Calculated properties

- LaPd4Si2 (P42/mnm): r²SCAN shear elastic modulus 50.1 GPa, Young's modulus 135 GPa, lateral contraction ratio ν 0.35, crystallographic density D$_{x}$ 8.65 g cm⁻³, bulk modulus 145 GPa, universal anisotropy index A^U 0.69
- monoclinic Ta$_{2}$CoIrGe$_{2}$ (Pm): r²SCAN shifted to the HSE06 gap n$_{∞}$ 4.05, electronic contribution to the dielectric constant 16.4, index of refraction at 589 nm 4.89, optical anisotropy Δn in the long-wavelength limit 0.032, birefringence at 589 nm 0.059, photon energy hν at the 1 per micron onset of direct absorption 2.17 eV
- trigonal PbYInCl$_{6}$ (P-31c): r²SCAN + SOC r2SCAN+SOC band gap 3.06 eV
- tetragonal TiTaBi (P4/nmm): r²SCAN+rVV10 mean Bader atomic volume of titanium 12.3 Å³, mean Bader atomic volume of tantalum 20.4 Å³, mean Bader atomic volume of bismuth 33.2 Å³